DFT results

formula & symmetry & case & method & remark & result \\
\hline
1L PtSe2 sliding on 1L SnS2 in parallel orientation from AbC-AbC to AbC-BcA stacking & - & sites lettered from the bottom, anions in capitals, strained to a common lattice & rev-vdW-DF2 & not checked against measurements & lattice constant 3.695 Å; change in the electrostatic potential step (vacuum above minus below) 73.2 mV; switchable 2D polarization (half the magnitude of the change in the vertical dipole per area) 0.324 pC/m \\
a-InZnO (In:Zn = 1:1) & - & In atom (bonded to 6 O at 2.11 to 2.28 Å), defect-free, quenched sample 3 & LAK on r2SCAN geometries & such values missed their lab check, which had only other elements; a learned potential made the glass & quadrupole coupling C_Q of ¹¹⁵In 152 MHz \\
a-HfO2-coated a-InGaZnO4 & - & Hf atom (bonded to 6 O at 1.98 to 2.43 Å and 1 F at 2.29 Å; bonded to the added F; 2.2 Å into the amorphous HfO2 from the interface) at an O vacancy with added 2 F (charge 0; 0.8 Å into the amorphous HfO2 from the interface) in a stack & HSE06 & one small model of the interface; includes a wider rearrangement of the stack; atoms move off their sites & intrinsic-atomic-orbital (IAO) charge of Hf (ground state) 1.49 e \\
pristine Ru(0001) compared with an amorphous Si3N4 surface carrying 4.3 NH2 and 4.3 NH groups per nm² & - & initial uptake of bis(ethylcyclopentadienyl)ruthenium after the inhibitor 3-hexyne (100 Pa; a full layer wherever it stays), precursor at 10 Pa & transition-state theory on r2SCAN+rVV10 (no better than guessing on published processes) & this method missed its lab check on sticking probabilities; first steps on ideal surfaces, not a film's selectivity; one patch of a glass that a learned potential made; the slab has a lower form; this approach missed its lab check on selectivity; uptake on Ru(0001) is rough; uptake on Si3N4 is rough & log10 of the uptake rate on Ru(0001) over that on Si3N4 (150 °C) 7.5; log10 of the uptake rate on Ru(0001) over that on Si3N4 (250 °C) 6.0; log10 of the uptake rate on Ru(0001) over that on Si3N4 (350 °C) 5.1 \\
Ag & Fm-3m & freestanding 4.98-nm-thick (111)-oriented thin film, 21 atomic layers, 300 K, current along [10-1], by projection on atomic spheres & r2SCAN & - & share of the ballistic conductance carried by surface states (over 75% of their weight within 5 Å of the surface) 0.0 % \\
amorphous SiO2 with 1.4 free OH per nm² & - & etch step (*O)3Si(OH) + HF(g) + HF(g) → (*O)3SiF + HF(g) + H2O(g) (HF replacing OH, with a second HF as the proton's relay), at the Si that starts bonded to O at 1.62, O at 1.64, O at 1.64 and O at 1.66 Å, whose 1.62 Å bond breaks, 1.45 nm² cell & rev-vdW-DF2//r2SCAN+rVV10 & not checked against measurements; one patch of a glass that a learned potential made; one site of one small amorphous model; the surface is metastable, as it has a lower form & co-adsorption energy of both molecules before reaction (negative if bound) -0.91 eV \\
sinoite (N2OSi2) & - & substitutional Fe on the Si site (Fe(Si)), charge +1, spin 3/2, about C1 symmetry, nucleus: N with 2 Si at 1.74 to 1.76 Å and 1 Fe at 1.80 Å, 1.8 Å from the atom with the most spin & r2SCAN on HSE06 geometries & the ground state is unsure; the sign means little, as η is near 1 & quadrupole coupling eQVzz/h of ¹⁴N 2.63 MHz \\
neutral Cu atom interacting with a neutral Mo atom in vacuum & - & lowest electronic state found, spin-unrestricted & scalar-relativistic r2SCAN & - & expectation value of S² (0.3 Å apart) 3.75; expectation value of S² (0.35 Å apart) 3.75; expectation value of S² (0.4 Å apart) 3.75; expectation value of S² (0.45 Å apart) 3.76; expectation value of S² (0.5 Å apart) 3.76; expectation value of S² (0.6 Å apart) 3.77 \\